At the ωB97X level, CdSb2PbO6 (space group R3, #146) shows a cell volume per atom of 17.1 Å3/atom.

According to MACE-MPA-0 (machine-learned potential), TaRhNi2 (space group I4/mmm, #139) has a Voigt–Reuss–Hill shear modulus of 109.6 GPa, a Young's modulus (Voigt–Reuss–Hill average) of 286.4 GPa, a C11 of 370.9 GPa, a C12 of 232.6 GPa, a C13 of 179.3 GPa and a C33 of 319.9 GPa.

At the DFT-r2SCAN level, LuCuSnS3 (space group P21/m, #11) shows a me* of 0.51 m_e.

According to DFT (LDA), pyrite-type GeN2 (space group Pa-3) has a calculated bandgap of 2.53 eV.